Computed values

formula; symmetry; system; method; remark; result
AgBS2; C2/c; (001) surface, 6.9 Å film; HSEsol; -; calculated minimum vertical band gap 3.169 eV
BaGe₄Pd₄; I4/m, No. 87; -; r²SCAN; -; formation energy -0.5 eV atom⁻¹
Ni3In; P63/mmc; As substituting for In, 1 in 6; HSE06; doubtful: the average over energy may be far from the value at the Fermi level itself, and can even change the other way; N(E) within ~0.4 eV of EF 0.334 states/eV per atom
diniobium carbide (Nb₂C); -; thin (010)-oriented layer, ~8 Å thick, outermost Nb replaced by Ti; rev-vdW-DF2; -; N(E) within ~0.2 eV of EF 0.750 states/eV per atom
Cu₂GeHgS₂Se₂ (110); Fmm2, No. 42; film thickness 11.2 Å; PBEsol; -; vacuum work function 5.2 eV
Al₃AuSc₂; R3̄m, No. 166; substitutional Pd impurity at the Au site, 1/8 substitution; HSE06; -; energy of substitution -0.8 eV
TaCuZn2; -; (110) film, about 8 Å thick, with Ni for the outermost Cu; PBEsol+DMFT; -; "maximum dynamically screened moment of a d shell in the paramagnetic state 0.074 μ_B; maximum equal-time d-shell moment 0.906 μ_B; quasi-particle mass in units of the bare band mass 1.082"
Ga₂Se₂Te; P1, No. 1; -; PBEsol; -; electron effective mass 0.13 m0